AM05 run on Pd2Ni4AgAuSn4 (Immm) (remark: doubtful: it includes the strain energy of another functional's geometry) finished: energy of mixing from PdNi2AgSn2 and PdNi2AuSn2 in the Cmmm structure = 0.035 meV/atom